Calculated properties

Task: estimate the HLE17 result for MgZnTe2 (space group R3m) (-0.75% biaxial strain in the (0001) plane).
Answer: computed direct band gap 2.089 eV

Task: estimate the TPSS result for AlBP₂ (space group P3m1, no. 156) (under 10 GPa).
Answer: computed direct band gap 1.677 eV

Task: estimate the DD-RSH-CAM result for InAl₅P₆ (space group C222, no. 21) (with the lattice vectors of InAl₅As₆).
Answer: computed direct band gap 2.669 eV

Task: estimate the r²SCAN+rVV10 result for Sn₃GeO₄ (space group Pm, no. 6).
Answer: computed direct band gap 2.247 eV